- cubic LaB₆ (lanthanum hexaboride) in Pm-3m: CHGNet 0.3.0 (machine-learned potential) (remark: without LO-TO splitting) highest zone-center phonon frequency 1151 cm-1; vs measured: highest zone-centre phonon = 1242 cm⁻¹ (A1g mode, Raman)
- natrite (sodium carbonate): PBEsol (remark: doubtful) hole mass (harmonic mean over directions) 2.963 m_e
- hexagonal Pb₂CuS₃ in P-6: PET-OMat-S (machine-learned potential) bulk modulus 34 GPa
- rhombohedral AlIn₃PSb₃ in R3m: LDA calculated band gap 0.22 eV
- monoclinic BaNaP₆ in Cm, shear strain of +3.38% between the [001] and [010] directions: LDA density of states within about 0.2 eV of the Fermi level 0.196 states/eV per atom
- SnTi2O6 in C2, +1.5% biaxial strain in the (001) plane: PBEsol lattice constant a 10.01 Å, lattice constant b 5.641 Å, lattice constant c 6.177 Å, density 2.957 g/cm³, mean distance to the nearest neighbour 1.819 Å, shortest distance from Ti to its first shell of neighbours 1.802 Å
- SnSi7 in P-43m: PBE density 2.956 g/cm³, mean distance to the nearest neighbour 2.415 Å, lattice constant a 5.616 Å, mean distance from the Sn site to its 4 nearest neighbours 2.547 Å
- GeBiSbTe₄, nanosheet: PBEsol lattice constant a 4.222 Å, mean distance to the nearest neighbour 2.966 Å, height between the outermost atoms 11.01 Å
- tetragonal Hf₄Sn₂SiGeO₁₆ in P-4m2, uniaxial [110] strain of +1.6%, laterally clamped: r2SCAN (remark: doubtful) energy relative to the unstrained cell 2.222 meV/atom
- Sr3Ru2O7 in I4/mmm, -2.4% uniaxial strain along [001]: PBEsol density of states within about 0.4 eV of the Fermi level 0.427 states/eV per atom, spin polarisation near the Fermi level -16.98 %, largest spin moment on one atom 1.273 μB, energy relative to the unstrained cell 4.187 meV/atom, uniaxial stress, positive in tension -5.304 GPa
- rhombohedral ordered In₀.₅Ga₀.₅S in R3m: GW (G₀W₀@LDA) calculated smallest direct gap 1.836 eV
- Co2NiSi6 in P-3m1, +1.2% uniaxial strain along [0001]: MACE-MPA-0 (machine-learned potential) volume 13.2 Å³/atom